When Zr3BN (Cmcm) is calculated with HSE, the calculated band gap is 0.00 eV.